1. Ir(acac)3 adsorbed on Ir(111) precovered with 3.7 CH3 per nm², 1.61 nm² cell, acac: acetylacetonate: rev-vdW-DF2 (remark: this method missed its lab check on clean surfaces) binding energy to the surface (negative if bound) -1.49 eV, coverage-induced change in adsorption energy from the clean surface (positive if weaker) 0.73 eV
2. atomic I adsorbed on Si-terminated CoSi2(111) precovered with 0.7 iPr-dad per nm², 1.49 nm² cell, iPr-dad: 1,4-diisopropyl-1,4-diazabutadiene: RPBE//rev-vdW-DF2 (remark: the same calculation in rev-vdW-DF2 missed its lab check on clean surfaces) binding energy to the surface (negative if bound) -1.99 eV
3. InCl₃/m-ZrO₂(-111) (clean surface), intact molecule, surface coverage 0.75 nm^-2: ωB97M-V//r2SCAN+rVV10 (remark: not checked against measurements; counts from the monomer, though the vapour can be largely dimers) ΔE_ads (negative means binding) -3.08 eV
4. PF3 adsorbed on Si-terminated PtSi(011) (axes b < a < c) precovered with 10.1 Si per nm², 1.58 nm² cell: r2SCAN+rVV10//rev-vdW-DF2 (remark: the same calculation in rev-vdW-DF2 missed its lab check on clean surfaces) binding energy to the surface (negative if bound) -0.35 eV
5. α-quartz SiO₂(10-10) with 7.6 vicinal silanols per nm² and adsorbed BCl₃, intact molecule, surface coverage 0.76 nm^-2: RPBE-D3//r2SCAN+rVV10 (remark: the same calculation in r2SCAN+rVV10 missed its lab check) ΔE_ads (negative means binding) -0.37 eV
6. MoOCl₄ on Si-terminated tetragonal MoSi₂(112) in the presence of preadsorbed iodine (5.6 × 10¹⁴ atoms/cm²), A = 1.24 nm²: RPBE//rev-vdW-DF2 (remark: the same calculation in rev-vdW-DF2 missed its lab check on clean surfaces; the surface itself rearranges; the layer rearranges into a higher form than its reference, and a lower one may exist; the search may have missed a lower arrangement of the layer) binding energy to the surface (negative if bound) 0.75 eV
7. H2O adsorbed on Rh(211) precovered with 5.6 Cl per nm², 1.07 nm² cell: optB88-vdW//rev-vdW-DF2 (remark: the same calculation in rev-vdW-DF2 missed its lab check on clean surfaces) binding energy to the surface (negative if bound) -0.75 eV, coverage-induced change in adsorption energy from the clean surface (positive if weaker) -0.09 eV
8. SiH(NMe2)3 adsorbed on bare bixbyite In2O3(111), coverage 0.56 per nm², intact: ωB97M-V//r2SCAN+rVV10 (remark: not checked against measurements; at best metastable, as a reacted form is lower in r2SCAN+rVV10) ΔE_ads (negative means binding) -1.85 eV
9. HI on Al/Cu-terminated η2-CuAl(001) (axis setting b < c < a): optB88-vdW//rev-vdW-DF2 (remark: the same calculation in rev-vdW-DF2 missed its lab check; some starts fell apart, so it may be short-lived) binding energy to the surface (negative if bound) -0.42 eV
10. AlH3(N(CH3)3) adsorbed on Al-terminated Al3Ti(110) precovered with 10.0 Cl per nm², 1.4 nm² cell: r2SCAN+rVV10//rev-vdW-DF2 (remark: the same calculation in rev-vdW-DF2 missed its lab check on clean surfaces; the surface itself rearranges; an adsorbed state may be short-lived; it may split as it lands; the layer has a lower arrangement that the search missed; may include a further rebuilding of the surface) binding energy to the surface (negative if bound) -1.45 eV, coverage-induced change in adsorption energy from the clean surface (positive if weaker) 0.23 eV
11. H₂ adsorbed on CH₂CHCH₂-precovered Mo(321) with 2.7 CH₂CHCH₂ per nm², A = 1.11 nm²: optB88-vdW//rev-vdW-DF2 (remark: the same calculation in rev-vdW-DF2 missed its lab check on clean surfaces) binding energy to the surface (negative if bound) -0.26 eV
12. MgCp2 adsorbed on bare monoclinic HfO2(-111), intact molecule, surface coverage 0.76 nm^-2: HSE06-D3//r2SCAN+rVV10 (remark: not checked against measurements; partly dissociated, with a bond stretched by over 18%) ΔE_ads (negative means binding) -2.77 eV
13. MoO2Br2 adsorbed on Si-terminated Mo3Si(110) precovered with 5.9 I per nm², 1.35 nm² cell: RPBE//rev-vdW-DF2 (remark: the same calculation in rev-vdW-DF2 missed its lab check on clean surfaces; the layer rearranges into a higher form than its reference, and a lower one may exist) binding energy to the surface (negative if bound) 1.77 eV
14. hexafluorobutadiene adsorbed on Si(100)-(2×1), with one F on each dimer atom, coverage 0.85 per nm², intact: rev-vdW-DF2//r2SCAN+rVV10 (remark: not checked against measurements; at best metastable, as a reacted form is lower in r2SCAN+rVV10) ΔE_ads (negative means binding) -0.27 eV
15. Ni(PF₃)₄ on the Ni/Si-terminated (111) surface of NiSi at an initial N(CH₃)₂ coverage of 2.6 nm⁻², A = 1.54 nm²: RPBE//rev-vdW-DF2 (remark: the same calculation in rev-vdW-DF2 missed its lab check on clean surfaces) binding energy to the surface (negative if bound) 0.40 eV, coverage-induced change in adsorption energy from the clean surface (positive if weaker) 0.15 eV
16. Ru(tmm)(CO)3 adsorbed on Al/Ru-terminated RuAl(110), tmm: trimethylenemethane: RPBE//rev-vdW-DF2 (remark: the same calculation in rev-vdW-DF2 missed its lab check; a pose with a barely broken bond is lower; some starts fell apart, so it may be short-lived) binding energy to the surface (negative if bound) -0.92 eV, formation energy referenced to solid Ru and gas-phase CH₄, H₂O and H₂ 9.88 eV